Simulation summary

1. GaAlNP in P3m1, ε_[0001] = +1.5%, uniaxial: r2SCAN meta-GGA energy relative to the unstrained cell 2.523 meV/atom, uniaxial stress, positive in tension 3.641 GPa
2. delafossite silver aluminium oxide in R-3m, under biaxial strain of +1.6% in the (10-10) plane: HSE06 hybrid DFT energy relative to the unstrained cell 7.261 meV/atom, mean in-plane stress, positive in tension 6.369 GPa
3. Au3NbTe4 in P-43m, -3% biaxial strain in (110), no Poisson relaxation: DFT (PBEsol) energy relative to the unstrained cell 13.04 meV/atom, mean in-plane stress, positive in tension -2.497 GPa
4. BeZn4SeTe4 in Imm2, under biaxial strain of +0.5% in the (100) plane: DFT (PBEsol) energy relative to the unstrained cell 0.427 meV/atom, mean in-plane stress, positive in tension 0.534 GPa
5. CaMg2Ag2 in I4/mmm, under biaxial strain of +2% in the (100) plane: r2SCAN meta-GGA (remark: doubtful: the k-mesh, or the interpolation on it, may be too coarse) energy relative to the unstrained cell 3.251 meV/atom, mean in-plane stress, positive in tension 0.920 GPa
6. In2Ga3NAs4 in R3m, +3% biaxial strain in (0001), no Poisson relaxation: PET-OMat-S (machine-learned potential) energy relative to the unstrained cell 17.64 meV/atom, mean in-plane stress, positive in tension 3.746 GPa
7. InAl6N7 in R3m, +1% strain along the [0001] axis, no transverse cell relaxation: r2SCAN meta-GGA energy relative to the unstrained cell 1.525 meV/atom, uniaxial stress, positive in tension 4.377 GPa
8. dimagnesium silicide in Fm-3m, under biaxial strain of +2% in the (111) plane: SevenNet-0+D3(BJ) (machine-learned potential) energy relative to the unstrained cell 5.155 meV/atom, mean in-plane stress, positive in tension 1.892 GPa
9. BaSrScNbO6 in Cm, -0.5% biaxial strain in the (001) plane: PET-MAD-S 1.6 (machine-learned potential) energy relative to the unstrained cell 0.632 meV/atom, mean in-plane stress, positive in tension -1.477 GPa
10. AlB2N3 in P-4m2, +1% biaxial strain in the (001) plane: r²SCAN+D3(BJ) energy relative to the unstrained cell 2.664 meV/atom, mean in-plane stress, positive in tension 6.359 GPa
11. antiperovskite Ti3InN, +4.5% strain along the [001] axis, no transverse cell relaxation: SCAN energy relative to the unstrained cell 6.454 meV/atom, uniaxial stress, positive in tension 5.080 GPa
12. ordered Sc0.5Al0.5N in R-3m, ε_[11-20] = -1.6%, uniaxial: PET-OMAD-S (machine-learned potential) energy relative to the unstrained cell 3.139 meV/atom, uniaxial stress, positive in tension -6.637 GPa